{"formula": "HCOOH adsorbed on Mo(110) precovered with 1.7 PhEt per nm²", "case": "1.75 nm² cell, PhEt: ethylbenzene", "xc": "RPBE//rev-vdW-DF2", "remark": "the same calculation in rev-vdW-DF2 missed its lab check on clean surfaces; the search may have missed a lower arrangement of the layer", "adsorption energy (negative if bound) [eV]": -0.43}
{"formula": "Sn(NMe2)4 adsorbed on dried amorphous SiO2, with strained, exposed Si and 1.4 free OH per nm²", "case": "molecular adsorption, coverage 0.69 nm⁻²", "xc": "r²SCAN+rVV10", "remark": "this method missed its lab check; one small patch, and a learned potential made the glass; the surface is metastable, as it has a lower form", "adsorption energy (negative if bound) [eV]": -3.41}
{"formula": "SiH2I2 adsorbed at the hydroxylated (001) surface of anatase TiO2, with a terminal OH density of 4.7 nm⁻²", "case": "molecular adsorption, coverage 0.78 nm⁻²", "xc": "RPBE-D3//r²SCAN+rVV10", "remark": "not checked against measurements; the real surface's reconstruction is left out; at best metastable, as a reacted form is lower in r2SCAN+rVV10", "adsorption energy (negative if bound) [eV]": -0.64}
{"formula": "β-Si3N4(0001) with 6.0 F and 6.0 NH per nm² and adsorbed W(CO)6", "case": "molecular adsorption, coverage 0.67 nm⁻²", "xc": "RPBE-D3//r²SCAN+rVV10", "remark": "not checked against measurements", "adsorption energy (negative if bound) [eV]": -0.51}
{"formula": "Ir(acac)3 adsorbed on Ir(111) precovered with 1.9 acac per nm²", "case": "1.61 nm² cell, acac: acetylacetonate", "xc": "RPBE//rev-vdW-DF2", "remark": "the same calculation in rev-vdW-DF2 missed its lab check on clean surfaces", "adsorption energy (negative if bound) [eV]": 0.84}
{"formula": "HfCl4 on Ru(0001) with every fcc hollow filled by H", "case": "molecular adsorption, coverage 0.99 nm⁻²", "xc": "vdW-DF2", "remark": "not checked against measurements", "adsorption energy (negative if bound) [eV]": -0.41}
{"formula": "trisilylamine adsorbed on fluorinated monoclinic HfO2(-111), with 18.3 F per nm²", "case": "molecular adsorption, coverage 0.76 nm⁻²", "xc": "ωB97M-V//r²SCAN+rVV10", "remark": "not checked against measurements; the surface is metastable, as it has a lower form; a bond of the surface opens", "adsorption energy (negative if bound) [eV]": -0.70}
{"formula": "thiophene adsorbed on bare Si(100), with buckled dimers (p(2×2))", "case": "coverage 0.85 per nm², intact", "xc": "ωB97M-V//r²SCAN+rVV10", "remark": "the same calculation in r2SCAN+rVV10 missed its lab check", "adsorption energy (negative if bound) [eV]": -2.68}
{"formula": "c-C(CH2CH3)(SiCl3)CHCHCHCH on NiSi(111) with mixed Ni/Si termination", "xc": "optB88-vdW//rev-vdW-DF2", "remark": "the same calculation in rev-vdW-DF2 missed its lab check", "adsorption energy (negative if bound) [eV]": -1.75, "formation energy (against CH4(g), SiH4(g), HCl(g) and H2(g)) [eV]": 2.76}
{"formula": "HNMe2 adsorbed on Si0.5Ge0.5(100), with OH on each dimer's Si and H on its Ge, on alternate sides of the row", "case": "molecular adsorption, coverage 0.82 nm⁻²", "xc": "r²SCAN+rVV10", "remark": "not checked against measurements; one random arrangement of the alloy", "adsorption energy (negative if bound) [eV]": -0.82}
{"formula": "C2H4 adsorbed on Rh(111) with an C precoverage of 4.0 nm⁻²", "case": "cell cross-section 1.01 nm^2", "xc": "r²SCAN+rVV10//rev-vdW-DF2", "remark": "the same calculation in rev-vdW-DF2 missed its lab check on clean surfaces; the slab's lower magnetic state isn't used", "adsorption energy (negative if bound) [eV]": -1.31, "change in adsorption energy from the clean surface (positive if weaker) [eV]": 0.19}
{"formula": "H2O adsorbed on the Si-terminated CoSi2(111) surface", "xc": "RPBE//rev-vdW-DF2", "remark": "the same calculation in rev-vdW-DF2 missed its lab check", "adsorption energy (negative if bound) [eV]": -0.02}
{"formula": "atomic H adsorbed on a free monolayer of MoS2, with one top S in 16 missing", "case": "coverage of 0.72 nm⁻²", "xc": "RPBE-D3//r²SCAN+rVV10", "remark": "not checked against measurements", "adsorption energy (negative if bound) [eV]": -2.51, "adsorption energy (against half a free H2 molecule) [eV]": -0.23}
{"formula": "PCl3 adsorbed on hydroxylated monoclinic ZrO2(-111) with 4.5 × 10¹⁴ bridging OH per cm²", "case": "molecular adsorption, coverage 0.75 nm⁻²", "xc": "rev-vdW-DF2//r²SCAN+rVV10", "remark": "not checked against measurements; at best metastable, as a reacted form is lower in r2SCAN+rVV10", "adsorption energy (negative if bound) [eV]": -0.67}
{"formula": "SiHCl3/OH:4H-SiC(0001), with each top-layer Si bonded to a single OH", "case": "molecular adsorption, coverage 1.02 nm⁻²", "xc": "ωB97M-V//r²SCAN+rVV10", "remark": "not checked against measurements; an idealized termination", "adsorption energy (negative if bound) [eV]": -0.40}
{"formula": "Mo(C6H6)2 on NH-terminated TiN(111), with 1 ML NH in the next-layer N sites", "case": "molecular adsorption, coverage 1.08 nm⁻²", "xc": "rev-vdW-DF2", "remark": "not checked against measurements; an idealized termination", "adsorption energy (negative if bound) [eV]": -0.54}